Simulation summary

Crystal, Symmetry, System, experiment, Functional, Remark, Result
Al₂SeS, -, "2D sheet, -1.5% biaxial strain in its plane", -, MACE-MPA-0 (machine-learned potential), -, "E(ε) − E(0) 4.686 meV atom⁻¹; average in-plane stress σ_2D (+ tensile, − compressive) -1.804 N/m"
Al₈In₂P₅Sb₅, Cm, +4.5% uniaxial strain along [010], -, DFT-r2SCAN, -, volume per atom 26.1 A^3/atom
InNi₂Sb, Pmma, +2% uniaxial strain along [001], -, DFT-PBE, -, density of electronic states g(E) within roughly 0.2 eV on either side of the Fermi level 0.468 states/eV per atom; E(ε) − E(0) 2.295 meV atom⁻¹; uniaxial stress (tension positive) 1.972 GPa
wurtzite ZnO, P63mc, -, "bulk modulus 144 GPa (wurtzite, single crystal, average computed from measured stiffnesses)", CHGNet 0.3.0 (machine-learned potential), -, bulk modulus B 122 GPa
Ag₃SbTe₄, Pm-3m, -, -, revPBE, -, theoretical bandgap energy 0.00 eV
Mg2TlIn, F-43m, -, -, rSCAN, -, volume per atom 24.9 A^3/atom
GeWO₅, Pmm2, -, -, DFT-PBEsol, -, theoretical bandgap energy 0.20 eV
W2MoO9, Cmmm, -2% uniaxial strain along [010], -, HSE06@PBE, -, theoretical bandgap energy 1.88 eV
Ge₃CO₈, C2, -, -, RPBE, doubtful: it includes the strain energy of another functional's geometry, ΔE_f -1.11 eV atom⁻¹
super-Cmcm indium antimonide, -, -0.8% uniaxial strain along [001], -, DFT-PBEsol, -, density of electronic states g(E) within roughly 0.4 eV on either side of the Fermi level 0.381 states/eV per atom; E(ε) − E(0) 0.373 meV atom⁻¹; uniaxial stress (tension positive) -0.439 GPa
Sn₃GeSi₂N₈, Pm, +1.5% biaxial strain in the (001) plane, -, SevenNet-0 (machine-learned potential), -, volume per atom 14.3 A^3/atom
RuSnSr₂O₆, I4/m, -, -, optB86b-vdW, -, net spin moment 0.20 Bohr magnetons per atom
jadeite (NaAlSi2O6), C2/c, +1.5% biaxial strain in the (001) plane, -, DFT-PBE, -, theoretical bandgap energy 5.06 eV
HgCd₅S₃Se₃, Cm, "+3% biaxial strain in the (001) plane, other dimensions held", -, DFT-PBEsol, doubtful, E(ε) − E(0) 15.87 meV atom⁻¹
NiCo₂, Cm, +2% uniaxial strain along [001], -, DFT-r2SCAN, -, longest Co–X distance (X = first-shell neighbor) 2.505 Å; mean strain normal to the load axis -0.547 %
AlInPAs, R3m, -, -, GFN1-xTB (tight binding), -, volume per atom 23.6 A^3/atom
Al₃In₃Au₂Co₂, Pm, -2.4% biaxial strain in the (001) plane, -, DFT-PBE, doubtful, density of electronic states g(E) within roughly 0.2 eV on either side of the Fermi level 0.349 states/eV per atom
NiCoFe₂, R3m, -, -, DFT-PBE, -, a-axis length 2.512 Å; c-axis lattice parameter 24.97 Å; crystal density 8.375 g/cm^3; mean nearest-neighbour distance 2.508 Å
NiTbCa₃O₆, R-3c, -, -, PBE+U, -, a-axis length 9.360 Å; c-axis lattice parameter 11.10 Å
Mo₃W₂Nb₂, R3m, at 20 GPa, -, DFT-PBEsol, -, (V − V_0)/V_0 -7.055 %
Pb₂SSe, R-3m, -, -, DFT-PBE, -, ΔE_f -0.55 eV atom⁻¹
paraelectric LiNbO3, R-3c, at 16 GPa, -, DFT-PBEsol, -, m_e* 0.61 m_e
Pd6InBBi, P-6, -, -, DFT-PBEsol, -, ΔE_f -0.30 eV atom⁻¹
GaIn₅As₆, Pm, -, -, PET-OMAD-S (machine-learned potential), -, lowest optical phonon frequency at Γ (imaginary shown as negative) 38.02 cm^-1